First-principles data

MnMg₂AsO₆ [P1] by r2SCAN+U -> shear modulus 100 GPa, Young's modulus 253 GPa
SnTb₅Te₅ [C2/m] by r2SCAN+rVV10 -> volume 32 Å³ per atom